Calculated properties

Q: What does optB88-vdW give for Ti2TaSn (space group P42/mmc) (+2% biaxial strain in the (001) plane, other dimensions held)?
A: The density of states within about 0.2 eV of the Fermi level is 1.717 states/eV per atom.